First-principles data

Calculations on Ag<sub>7</sub>Ni<sub>2</sub> (I4/mmm) (Immm starting geometry) with SOGGA11 yield a density of states within about 0.2 eV of the Fermi level of 0.668 states/eV per atom, a largest spin moment on one atom of 0.516 μB and an energy relative to the I4/mmm structure of -45.79 meV/atom.

Calculations on Mn3Si2Te6 (P-31c) with PBEsol (remark: not the ground state) yield a volume of 25 Å³/atom.

With TASK, we obtain for calcium molybdate (CaMoO<sub>4</sub>) (I4<sub>1</sub>/a) (under 16 GPa pressure) an electron effective mass of 3.91 m_e.

With PBEsol, we obtain for magnesium telluride (MgTe) (F-43m) ((110) in-plane biaxial strain of +0.5%) (remark: without LO-TO splitting) a highest zone-center phonon of 237 cm-1. In the lab, unstrained MgTe (phase not stated) shows a zone-centre TO phonon of 235 cm⁻¹ (300 K, Raman spectroscopy).

Calculations on Sr<sub>2</sub>Sc<sub>2</sub>O<sub>5</sub> (P4/mmm) with PBEsol (remark: without LO-TO splitting) yield a highest zone-center phonon of 775 cm-1.

With PET-OMat-S (machine-learned potential), we obtain for a two-dimensional crystal of vanadium(III) oxychloride (VOCl) (both in-plane lattice constants changed by +4.8%) an energy relative to the unstrained cell of 41.54 meV/atom and a mean in-plane stress, positive in tension of 6.087 N/m.

With PBEsol, we obtain for CoNi<sub>3</sub>Se<sub>4</sub> (P-43m) ((110) in-plane biaxial strain of -1%) a magnetic moment of 0.2 μB/atom.

Calculations on AgAuSnO<sub>2</sub> (C2/c) with SevenNet-0 (machine-learned potential) yield a volume of 17 Å³/atom.